Simulation summary

formula	system	functional	remark	result
amorphous InGaZnO₄ (a-InGaZnO₄)	O atom (bonded to 1 In and 2 Ga; 3.00 Å from the defect) at an O vacancy holding one H (charge +1; as H on metal; the missing O was bonded to 2 Ga and 1 Zn; nearest metals Ga at 1.9 Å, Zn at 2.4 Å, Ga at 2.9 Å, Ga at 3.0 Å and In at 3.5 Å)	HSE06 on r2SCAN geometries	such values missed their lab check; a learned potential made the glass	¹⁷O quadrupole coupling constant (C_Q) 3.66 MHz
amorphous In-Ga-Zn oxide (In:Ga:Zn = 2:1:1)	O atom (bonded to 1 In, 1 Ga and 1 Zn at 1.88 to 2.06 Å), defect-free, quenched sample 2	LAK on r2SCAN geometries	such values missed their lab check; a learned potential made the glass	¹⁷O quadrupole coupling constant (C_Q) 3.44 MHz
non-crystalline In–Ga–Zn oxide with [In]:[Ga]:[Zn] = 4:1:1	O atom (bonded to 2 In, 1 Ga and 1 Zn; 2.85 Å from the defect) at an O vacancy holding one H (charge +1; as H on metal; the missing O was bonded to 2 In, 1 Ga and 1 Zn; nearest metals In at 2.1 Å, Ga at 2.1 Å, In at 2.2 Å, Zn at 2.4 Å and Zn at 3.4 Å)	HSE06 on r2SCAN geometries	such values missed their lab check; a learned potential made the glass	¹⁷O quadrupole coupling constant (C_Q) -4.51 MHz
non-crystalline In–Ga–Zn oxide with [In]:[Ga]:[Zn] = 2:2:1	O atom (bonded to 3 In and 1 Zn at 1.98 to 2.19 Å), defect-free, quenched sample 7	HSE06 on r2SCAN geometries	such values missed their lab check; a learned potential made the glass	¹⁷O quadrupole coupling constant (C_Q) -2.10 MHz
amorphous indium gallium oxide with an atomic In:Ga ratio of 1:2	O atom (bonded to 2 In and 1 Ga; 2.98 Å from the defect) at interstitial H (charge +1; as a hydroxyl; nearest metals Ga at 2.5 Å, In at 2.6 Å, In at 2.6 Å, In at 2.9 Å and In at 2.9 Å)	r2SCAN	such values missed their lab check; a learned potential made the glass; includes a lasting rearrangement of the glass	¹⁷O quadrupole coupling constant (C_Q) 6.04 MHz; electric field gradient asymmetry parameter 0.71
non-crystalline In–Ga–Zn oxide with [In]:[Ga]:[Zn] = 1:1:4	O atom (bonded to 4 Zn at 1.96 to 2.05 Å), defect-free, quenched sample 3	LAK on r2SCAN geometries	such values missed their lab check; a learned potential made the glass	¹⁷O quadrupole coupling constant (C_Q) 3.94 MHz
non-crystalline In–Ga–Zn oxide with [In]:[Ga]:[Zn] = 3:1:2	O atom (neighbours Zn at 1.97 Å (which has 5 O), In at 2.10 Å (5 O), In at 2.18 Å (5 O), In at 2.27 Å (5 O); 2.55 Å from the defect) at an O vacancy holding one H (charge +1; as H on metal; the missing O was bonded to 4 In; nearest metals In at 2.1 Å, In at 2.3 Å, In at 2.3 Å, In at 2.5 Å and Ga at 3.5 Å)	r2SCAN	such values missed their lab check; a learned potential made the glass; the sign means little, as η is near 1	¹⁷O quadrupole coupling constant (C_Q) 3.21 MHz; electric field gradient asymmetry parameter 0.90
amorphous In-Ga-Zn oxide (In:Ga:Zn = 10:1:1)	O atom (bonded to 3 In and 1 Ga; 2.35 Å from the defect) at an O vacancy (charge 0; the missing O was bonded to 2 In and 1 Ga; nearest metals In at 1.7 Å, In at 1.8 Å, Ga at 2.2 Å, In at 3.6 Å and Zn at 3.8 Å)	r2SCAN	such values missed their lab check; a learned potential made the glass; it may ionize in a larger cell	¹⁷O quadrupole coupling constant (C_Q) 2.78 MHz; electric field gradient asymmetry parameter 0.81
amorphous In-Ga-Zn oxide (In:Ga:Zn = 1:1:2)	O atom (bonded to 1 In and 2 Zn at 1.83 to 2.04 Å), defect-free, quenched sample 6	r2SCAN with semicore states	such values missed their lab check; a learned potential made the glass	¹⁷O quadrupole coupling constant (C_Q) 4.94 MHz
amorphous In-Ga-Zn oxide (In:Ga:Zn = 2:1:2)	O atom (bonded to 1 In and 2 Zn; to 1 In and 3 Zn without the defect; 3.87 Å from the defect) at interstitial H (charge +1; as a hydroxyl; nearest metals Ga at 2.3 Å, Zn at 2.5 Å, In at 2.5 Å, Ga at 2.6 Å and Zn at 2.9 Å)	HSE06 on r2SCAN geometries	such values missed their lab check; a learned potential made the glass; the sign means little, as η is near 1	¹⁷O quadrupole coupling constant (C_Q) 4.90 MHz
amorphous indium zinc oxide with an atomic In:Zn ratio of 5:1	O atom (of a hydroxyl; neighbours Zn at 2.06 Å (which has 4 O), In at 2.23 Å (6 O), In at 2.28 Å (5 O); H at 0.982 Å; 0.98 Å from the defect) at interstitial H (charge +1; as a hydroxyl; nearest metals In at 2.4 Å, Zn at 2.5 Å, In at 2.6 Å, Zn at 2.9 Å and In at 3.2 Å)	LAK on r2SCAN geometries	such values missed their lab check; a learned potential made the glass	¹⁷O quadrupole coupling constant (C_Q) -5.26 MHz; electric field gradient asymmetry parameter 0.76
amorphous In₂O₃ (a-In₂O₃)	O atom (bonded to 3 In; 3.89 Å from the defect) at interstitial H (charge -1; as H on metal; nearest metals In at 1.8 Å, In at 2.0 Å, In at 3.1 Å, In at 3.4 Å and In at 3.4 Å)	LAK on r2SCAN geometries	such values missed their lab check; a learned potential made the glass; usually not the lowest form at this charge; includes a lasting rearrangement of the glass	¹⁷O quadrupole coupling constant (C_Q) 4.14 MHz
amorphous In-Ga-Zn oxide (In:Ga:Zn = 5:1:3)	O atom (bonded to 2 In and 2 Zn; 2.63 Å from the defect) at interstitial H (charge -1; as H on metal; nearest metals Zn at 1.7 Å, In at 2.0 Å, In at 3.0 Å, Zn at 3.1 Å and In at 3.5 Å)	LAK on r2SCAN geometries	such values missed their lab check; a learned potential made the glass; usually not the lowest form at this charge	¹⁷O quadrupole coupling constant (C_Q) -2.85 MHz
amorphous indium zinc oxide with an atomic In:Zn ratio of 2:1	O atom (bonded to 3 In and 1 Zn; to 2 In and 2 Zn without the defect; 3.01 Å from the defect) at interstitial H (charge -1; as a hydroxyl; nearest metals Zn at 2.3 Å, Zn at 2.5 Å, In at 2.7 Å, In at 2.9 Å and In at 2.9 Å)	LAK on r2SCAN geometries	such values missed their lab check; a learned potential made the glass; it may ionize in a larger cell; metals trap two of the electrons, and in HSE06 such forms are almost never as stable as charge +1; includes a lasting rearrangement of the glass	¹⁷O quadrupole coupling constant (C_Q) -2.61 MHz
amorphous In-Ga oxide (In:Ga = 1:1)	O atom (of a hydroxyl; neighbours Ga at 1.92 Å (which has 5 O), In at 2.21 Å (4 O), In at 2.65 Å (7 O); H at 1.013 Å; 1.01 Å from the defect) at interstitial H (charge -1; as a hydroxyl; nearest metals Ga at 2.3 Å, In at 2.5 Å, In at 2.7 Å, In at 2.7 Å and In at 2.9 Å)	HSE06 on r2SCAN geometries	such values missed their lab check; a learned potential made the glass; metals trap two of the electrons, and in HSE06 such forms are almost never as stable as charge +1; the sign means little, as η is near 1	¹⁷O quadrupole coupling constant (C_Q) 3.57 MHz; electric field gradient asymmetry parameter 0.88
amorphous indium zinc oxide with an atomic In:Zn ratio of 1:3	O atom (bonded to 4 Zn; 2.72 Å from the defect) at an O vacancy (charge 0; the missing O was bonded to 1 In and 3 Zn; nearest metals Zn at 1.6 Å, Zn at 1.8 Å, In at 1.9 Å, Zn at 3.1 Å and Zn at 3.2 Å)	LAK on r2SCAN geometries	such values missed their lab check; a learned potential made the glass; it may ionize in a larger cell	¹⁷O quadrupole coupling constant (C_Q) -1.40 MHz
non-crystalline In–Ga–Zn oxide with [In]:[Ga]:[Zn] = 4:2:3	O atom (bonded to 3 In and 1 Zn; 3.98 Å from the defect) at interstitial H (charge -1; as a hydroxyl; nearest metals Zn at 2.6 Å, In at 2.6 Å, In at 2.7 Å, Ga at 2.8 Å and Ga at 3.1 Å)	LAK on r2SCAN geometries	such values missed their lab check; a learned potential made the glass; it may ionize in a larger cell; metals trap two of the electrons, and in HSE06 such forms are almost never as stable as charge +1	¹⁷O quadrupole coupling constant (C_Q) -1.77 MHz
amorphous In-Ga-Zn oxide (In:Ga:Zn = 1:3:2)	O atom (bonded to 2 In and 2 Ga; 2.46 Å from the defect) at an O vacancy holding one H (charge -1; as H on metal; the missing O was bonded to 1 In, 1 Ga and 2 Zn; nearest metals Zn at 1.4 Å, Ga at 1.6 Å, Zn at 2.3 Å, In at 2.4 Å and Ga at 3.4 Å)	HSE06 on r2SCAN geometries	such values missed their lab check; a learned potential made the glass; it may ionize in a larger cell; metals trap two of the electrons, and in HSE06 such forms are almost never as stable as charge +1	¹⁷O quadrupole coupling constant (C_Q) 2.57 MHz
amorphous Ga-Zn oxide (Ga:Zn = 5:1)	O atom (bonded to 3 Ga; 2.84 Å from the defect) at an O vacancy holding two H (charge 0; as two H on metals; the missing O was bonded to 2 Ga and 2 Zn; nearest metals Zn at 1.8 Å, Ga at 2.0 Å, Ga at 2.1 Å, Zn at 2.3 Å and Ga at 3.3 Å)	HSE06 on r2SCAN geometries	such values missed their lab check; a learned potential made the glass	¹⁷O quadrupole coupling constant (C_Q) -5.38 MHz
amorphous Ga2O3	O atom (bonded to 3 Ga; 2.25 Å from the defect) at interstitial H (charge +1; as a hydroxyl; nearest metals Ga at 2.3 Å, Ga at 2.3 Å, Ga at 2.8 Å, Ga at 2.8 Å and Ga at 3.2 Å)	r2SCAN	such values missed their lab check; a learned potential made the glass	¹⁷O quadrupole coupling constant (C_Q) 6.52 MHz; electric field gradient asymmetry parameter 0.20
non-crystalline In–Ga–Zn oxide with [In]:[Ga]:[Zn] = 5:1:6	O atom (bonded to 3 Zn at 1.89 to 1.91 Å), defect-free, quenched sample 3	LAK on r2SCAN geometries	such values missed their lab check; a learned potential made the glass	¹⁷O quadrupole coupling constant (C_Q) 3.15 MHz
non-crystalline In–Ga–Zn oxide with [In]:[Ga]:[Zn] = 1:3:6	O atom (of a hydroxyl; neighbours Ga at 1.91 Å (which has 5 O), In at 2.23 Å (6 O), Zn at 2.24 Å (6 O); H at 0.994 Å; 0.99 Å from the defect) at interstitial H (charge +1; as a hydroxyl; nearest metals Ga at 2.3 Å, Zn at 2.5 Å, In at 2.6 Å, In at 2.9 Å and Ga at 2.9 Å)	r2SCAN	such values missed their lab check; a learned potential made the glass	¹⁷O quadrupole coupling constant (C_Q) -5.40 MHz; electric field gradient asymmetry parameter 0.54
amorphous Ga-Zn oxide (Ga:Zn = 1:1)	O atom (bonded to 2 Ga and 1 Zn; 2.69 Å from the defect) at interstitial H (charge -1; as H on metal; nearest metals Zn at 1.7 Å, Zn at 1.9 Å, Ga at 2.4 Å, Ga at 3.2 Å and Zn at 3.3 Å)	r2SCAN	such values missed their lab check; a learned potential made the glass; usually not the lowest form at this charge	¹⁷O quadrupole coupling constant (C_Q) 4.58 MHz; electric field gradient asymmetry parameter 0.30